Calculated properties

With DFT-r2SCAN, we obtain for NiCuSi in P63/mmc a magnetic moment of 0.0 μB/atom.

Calculations on tetragonal YOBr (yttrium oxybromide) in No. 129 with r²SCAN+D4 yield a magnetic moment of 0.0 μB/atom.

With DFT-r2SCAN, we obtain for Li4NiCrN4 in P2/c a magnetic moment of 0.0 μB/atom.

With r²SCANh, we obtain for monoclinic Ca2P3I in No. 15 a magnetic moment of 0.0 μB/atom.

Calculations on tetragonal CdZn4S5 in No. 82 with DFT-PBE yield a magnetic moment of 0.0 μB/atom.

With DFT-r2SCAN, we obtain for tetragonal K3Cu2FeO4 in No. 86 a magnetic moment of 0.0 μB/atom.

Calculations on orthorhombic SmRhIn2 in No. 63 with DFT-r2SCAN (remark: 4f moments left out) yield a magnetic moment of 0.0 μB/atom.

With DFT-PBE, we obtain for GdRu4Si4 in P4/nmm a magnetic moment of 0.0 μB/atom.

Calculations on Fe4GeTe2 in R-3m with r²SCAN+rVV10 (remark: the magnetic order is undecided) yield a magnetic moment of 0.0 μB/atom.

With DFT-r2SCAN, we obtain for DyAg2In in Fm-3m (remark: 4f moments left out) a magnetic moment of 0.0 μB/atom.

Calculations on CoBeSi in Cmcm with DFT-r2SCAN yield a magnetic moment of 0.1 μB/atom.

Calculations on orthorhombic LiAcS2 in No. 19 with DFT-r2SCAN yield a magnetic moment of 0.0 μB/atom.

With DFT-r2SCAN, we obtain for hexagonal HfZr2TiAl3 in No. 187 a magnetic moment of 0.0 μB/atom.

Calculations on monoclinic BaCuSi2O6 (Han purple) in No. 10 with DFT-r2SCAN yield a magnetic moment of 0.0 μB/atom.

With DFT-r2SCAN, we obtain for triclinic Fe5Co7Si8 in No. 2 a magnetic moment of 0.8 μB/atom.

With DFT-r2SCAN, we obtain for orthorhombic BaCdTl in No. 62 a magnetic moment of 0.0 μB/atom.

Calculations on Ti2S3 in Cmc21 with DFT-r2SCAN (remark: the magnetic order is undecided) yield a magnetic moment of 0.0 μB/atom.

With HSEsol, we obtain for monoclinic KY2InS4 in No. 12 a magnetic moment of 0.0 μB/atom.

Calculations on Cs2NaSb in F-43m with DFT-r2SCAN yield a magnetic moment of 0.0 μB/atom.

With r²SCANh, we obtain for triclinic Ba2BiO3I in No. 1 a magnetic moment of 0.0 μB/atom.

With optB86b-vdW, we obtain for orthorhombic ZnThSnBr8 in No. 16 a magnetic moment of 0.0 μB/atom.

Calculations on orthorhombic MnNi2P2 in No. 69 with r²SCAN+rVV10 yield a magnetic moment of 0.0 μB/atom.

Calculations on tetragonal LaNiO3 in No. 140 with r²SCAN+U yield a magnetic moment of 0.2 μB/atom.

With DFT-HSE06, we obtain for monoclinic Li3AuO3 in No. 12 a magnetic moment of 0.0 μB/atom.

Calculations on tetragonal RbInTe2 in No. 119 with r²SCAN+rVV10 yield a magnetic moment of 0.0 μB/atom.

With DFT-HSE06, we obtain for trigonal Ba9Dy4Ga2O18 in No. 165 (remark: 4f moments left out) a magnetic moment of 0.0 μB/atom.

Calculations on C54 TiSi2 in Fddd with DFT-PBE yield a magnetic moment of 0.0 μB/atom.

With DFT-r2SCAN, we obtain for Pt8B in Fm-3m a magnetic moment of 0.0 μB/atom.

Calculations on tetragonal V2SI2 in No. 107 with r²SCAN+rVV10 yield a magnetic moment of 0.0 μB/atom.

With r²SCAN+rVV10, we obtain for RhTaTe4 in C2/m a magnetic moment of 0.0 μB/atom.

With r²SCAN+U, we obtain for monoclinic SrCa3MnO5 in No. 11 a magnetic moment of 0.0 μB/atom.

With r²SCAN+rVV10, we obtain for orthorhombic TlCu2NbS4 in No. 57 a magnetic moment of 0.0 μB/atom.